Calculated properties

| compound | symmetry | case | method | remark | result |
|---|---|---|---|---|---|
| AgNbO3 | C2/m | neutral V_O center | r²SCAN | - | change of the net moment by a vacancy 0.00 μB |
| HgCd3Te4 | P-4m2 | - | GGA-PBEsol | - | magnetic moment 0.00 μB/atom |
| HgB2C8N8 | P-3m1 | - | HSE06+D3 | - | formation energy 0.40 eV/atom |
| BiSc3Te2 | Immm | - | r²SCAN | - | mean linear thermal expansion at 300 K in the full quasi-harmonic approximation by r2SCAN 15.5 10⁻⁶/K; share of the positive part of the expansion at 300 K that modes with a negative Grüneisen parameter cancel, by r2SCAN 0.00 % |
| Y3WO7 | Cmcm | - | r2SCAN+U | - | density 6.50 g/cm³; energy above competing phases 15 meV/atom |
| wurtzite GaN | P63mc | Au on Ga's site | r2SCAN, against HSE06's band edges | - | defect's donor level, below the conduction-band bottom 2.20 eV; defect's acceptor level, above the valence-band top 1.70 eV; defect's deepest level, from the nearer band edge 1.50 eV |
| MgTeO4 | P2/c | - | r2SCANh | - | magnetic moment 0.00 μB/atom |
| Ni2Sn | P63/mmc | Cl_i center | r²SCAN | - | volume that one added Cl atom takes up 40.7 Å³; change of the cell's net moment with one Cl atom added 0.00 μB |
| SrSn3O4 | P-62c | - | r²SCAN | - | density 5.80 g/cm³; energy above competing phases 72 meV/atom; cohesive energy 4.70 eV/atom |
| Ge2S | Cmcm | - | r2SCAN+D4 | - | barrier to sliding 5.09 meV/Å²; barrier to sliding, at the harder gap if there are two 5.09 meV/Å² |
| BaPb2Bi2 | R-3m | - | r²SCAN | - | formation energy -0.50 eV/atom |
| Nb2CuSi2 | P4/mbm | (201) slab | r²SCAN | - | surface energy 1.76 J/m2 |
| Ga2AlAsTe3 | P1 | (010) slab | r²SCAN | - | surface energy 0.38 J/m2 |
| Cs2CdTe2 | Ibam | (130) slab | r²SCAN | - | surface energy 0.15 J/m2 |
| SmAgZnP2 | P2/m | - | a search for surface states (r2SCAN) | may differ on a face or cut of like energy; 4f levels left out | computed semilocal surface band gap 0.11 eV |
| Y2Cu3 | Cmcm | - | r²SCAN | - | density 6.24 g/cm³; energy above competing phases 16 meV/atom; cohesive energy 4.22 eV/atom; states at Fermi level 0.60 per eV per atom |